First-principles data

rev-vdW-DF2 run on the reaction AlH2I* → AlH2* + I* on Al-terminated γ-TiAl(110) (remark: this method puts whole depositions too far uphill; a bond is so stretched that an adsorbate may be little more than its pieces) finished: ΔrE for separately adsorbed species = 0.37 eV
r²SCAN+rVV10 run on the (111) surface of cubic (fluorite, Fm-3m) CeO2, with water at a chemical potential of -1.5 eV from a free molecule's energy at 0 K, lowest termination found (remark: not checked against measurements) finished: surface energy = 1.06 J/m², water coverage = 0 H2O per nm²
PW6B95-D3(BJ)//ωB97X-D3(BJ) run on product complex of the gas-phase reaction Hf(N(CH3)2)3Cp + SiH3OH → Hf(N(CH3)2)2(OSiH3)Cp + HN(CH3)2, singlet; second reactant: a molecular model of a lone silanol, in its smallest model; surface modeled: silica (remark: not checked against measurements) finished: ΔH_298 with respect to the isolated reactants = -136.5 kJ/mol
transition-state theory on optB88-vdW//r²SCAN+rVV10 (no better than guessing on published processes) run on bare TiN(100) versus amorphous SiO2 with 4.1 OH per nm², initial uptake of (2,4-dimethylpentadienyl)(ethylcyclopentadienyl)ruthenium after the inhibitor (dimethylamino)trimethylsilane (100 Pa; a layer with a one-molecule gap in each cell wherever it stays), precursor at 10 Pa (remark: r2SCAN+rVV10 missed its lab check on sticking probabilities; first steps on ideal surfaces, not a film's selectivity; one patch of a glass that a learned potential made; the slab has a lower form; this approach missed its lab check on selectivity; uptake on SiO2 is rough; uptake on TiN(100) may be too high) finished: log₁₀(r(TiN(100))/r(SiO2)), T = 150 °C = 9.8
rev-vdW-DF2 run on reaction HCl* → Cl* + H* on Si-terminated tetragonal MoSi2(112) precovered with 3.2 Cl per nm², 1.24 nm² surface supercell finished: Cl-H bond length in the transition state (breaking bond) = 1.48 angstrom, ν_imag of the transition state (magnitude, slab frozen) = 723 1/cm, net adsorbate charge at the transition state from Bader analysis = -0.19 e, zero-point vibrational energy correction to the forward reaction barrier = -0.11 eV
r²SCAN + a Boltzmann size-effect model run on YCu2Si2 (space group I4/mmm, #139), (001) single crystal, transport along [100], fully diffuse surface scattering (p = 0) (remark: not checked against measurements; its bulk resistivity comes from a calculation that missed its lab check) finished: 295 K resistivity of a 5 nm-thick film = 19.4 micro-ohm cm, 295 K resistivity of a 10 nm-thick film = 15.3 micro-ohm cm, 295 K resistivity of a 20 nm-thick film = 12.8 micro-ohm cm
r²SCAN+rVV10 run on AlCl3 adsorbed on Ir(111), with a quarter layer of O in fcc hollows (2×2), coverage 0.98 per nm², intact (remark: not checked against measurements; counts from the monomer, though the vapour can be largely dimers) finished: Ead (negative values indicate attraction to the surface) = -2.33 eV
LAK ΔSCF on r²SCAN geometries run on amorphous InGaZnO4 of low density (5.24 g/cm³), O atom (of a hydroxyl; neighbours Ga at 1.85 Å (which has 4 O), In at 2.18 Å (5 O); H at 0.992 Å; 0.99 Å from the defect) at interstitial H (charge -1; as a hydroxyl; nearest metals Ga at 2.5 Å, In at 2.6 Å, Zn at 2.8 Å, In at 3.0 Å and In at 3.1 Å) (remark: a learned potential made the glass; metals trap two of the electrons, and in HSE06 such forms are almost never as stable as charge +1; without the cell's charged background, about 0.2 eV higher per unit of positive charge) finished: O 1s core-level shift (CLS) from the mean O binding energy in the pristine film = 0.95 eV
RPBE//rev-vdW-DF2 run on surface-bound NH2 on the (10-15) facet of ruthenium, 1.35 nm² surface supercell finished: average formation energy per adsorbate at a coverage of 0.7 nm⁻², relative to gas-phase NH3 and H2 = -0.83 eV, average formation energy per adsorbate at a coverage of 3.0 nm⁻², relative to gas-phase NH3 and H2 = -0.77 eV, average formation energy per adsorbate at a coverage of 5.9 nm⁻², relative to gas-phase NH3 and H2 = -0.45 eV, average formation energy per adsorbate at a coverage of 8.9 nm⁻², relative to gas-phase NH3 and H2 = -0.18 eV, average formation energy per adsorbate at a coverage of 10.3 nm⁻², relative to gas-phase NH3 and H2 = -0.02 eV, average formation energy per adsorbate at a coverage of 11.8 nm⁻², relative to gas-phase NH3 and H2 = 0.15 eV
BEEF-vdW on rev-vdW-DF2 geometries run on Cu(111) (clean surface), ordered monolayer of the carboxylic acid C9H18O2 (R-COOH → RCOO* + ½ H2, R = octyl), grafting density 3.64 molecules/nm², 1 per simulation cell (remark: this kind of calculation missed its lab check; such changes were mostly too negative) finished: Φ_coated − Φ_uncoated = -0.81 eV
r²SCAN+rVV10 on r²SCAN geometries run on excess Cu atom dissolved in fluorosilicate glass (SiOF) at 7% F, charge state +1, EF at midgap, averaged over the lowest-energy site of each cell (remark: not checked against measurements; the glass is a bond-switching model) finished: solution energy with respect to elemental bulk Cu = 2.06 eV, solution energy relative to an isolated Cu atom = -2.07 eV
rev-vdW-DF2 run on adsorbed CH2CHC on Si-terminated Mo3Si(110) (remark: this method missed its lab check) finished: formation energy relative to CH4(g) and H2(g) = 2.96 eV